Computed values

InGa5B2Sb8 (R3m) / r2SCAN+D3(BJ)-ATM+SOC / volume 27 Å³/atom
Sn4S2TeSe (Pm) / r2SCAN+rVV10 / electron effective mass 0.32 m_e